Computed values

| Formula | Symmetry | Theory | D(E_F) with spin-orbit interaction [per eV per atom] |
|---|---|---|---|
| intermetallic Ca7Co4Sn13 | P4/m, #83 | DFT (r2SCAN) | 0.47 |
| U2Np3ScP6 | C2/m | DFT (r2SCAN) | 0.70 |